Computed values

| compound | space group | method | result | measured |
|---|---|---|---|---|
| ScInGa2O6 | #164 | PBEsol | bulk modulus 193 GPa | - |
| hexagonal WO3 | #191 | PET-MAD-S 1.6 (machine-learned potential) | elastic constant C44 61.41 GPa; Poisson's ratio (Hill average) 0.230; longitudinal speed of sound in a polycrystal 7.032 km/s; transverse speed of sound in a polycrystal 4.163 km/s; elastic Debye temperature 557.9 K | WO3 (phase not stated): Debye temperature 380 K (1 to 55 K, calorimetric, heat capacity) |